First-principles data

the gas-phase protolysis ReCl5 + HI → ReCl4I + HCl was studied in ωB97X-D3(BJ), where its length of the new rhenium–iodine bond in the first reaction product equals 2.51 Å, its first-product Mayer bond order for the newly created Re–I bond equals 1.30, its Hirshfeld atomic charge of rhenium in product 1 equals 0.39 e, its r(H–Cl) for the bond formed in the second product equals 1.28 Å and its H-Cl Mayer BO (bond formed, product 2) equals 0.99.